Simulation summary

At the r2SCAN meta-GGA level, an interstitial Be atom in VMoC in P3m1 (remark: with one C atom pushed out of its site, with the framework broken) shows a binding energy of a single interstitial Be atom of -1.45 eV.
According to r2SCAN meta-GGA, an interstitial Be atom in Nb10C7 in C2/m has a binding energy of a single interstitial Be atom of -0.34 eV, a ΔV on adding one Be atom of 4.8 Å^3 and a change in total magnetization of the cell upon insertion of one Be atom of 0.00 Bohr magnetons.
According to r2SCAN meta-GGA, an interstitial Be atom in Hf2TaC3 in Pnma has a binding energy of a single interstitial Be atom of -3.14 eV, a ΔV on adding one Be atom of 8.7 Å^3 and a change in total magnetization of the cell upon insertion of one Be atom of 0.00 Bohr magnetons.
At the r2SCAN meta-GGA level, an interstitial Be atom in InGaN2 in Pmc21 shows a binding energy of a single interstitial Be atom of -1.93 eV, a ΔV on adding one Be atom of 13.4 Å^3 and a change in total magnetization of the cell upon insertion of one Be atom of 0.00 Bohr magnetons.
According to r2SCAN meta-GGA, an interstitial Be atom in Hf3GaC in Cmcm has a binding energy of a single interstitial Be atom of -2.12 eV, a ΔV on adding one Be atom of 8.9 Å^3 and a change in total magnetization of the cell upon insertion of one Be atom of 0.00 Bohr magnetons.
At the r2SCAN meta-GGA level, interstitial Be in YCo(CN)6 in P63/mmc (remark: with the framework broken) shows a binding energy of a single interstitial Be atom of -0.88 eV.
At the r2SCAN meta-GGA level, an interstitial Be atom in Ta3AlC in Cmcm shows a binding energy of a single interstitial Be atom of -2.66 eV, a ΔV on adding one Be atom of 11.0 Å^3 and a change in total magnetization of the cell upon insertion of one Be atom of 0.00 Bohr magnetons.
At the r2SCAN meta-GGA level, an interstitial Be atom in silica in C2/m shows a binding energy of a single interstitial Be atom of -3.70 eV, a ΔV on adding one Be atom of -7.9 Å^3 and a change in total magnetization of the cell upon insertion of one Be atom of 0.00 Bohr magnetons.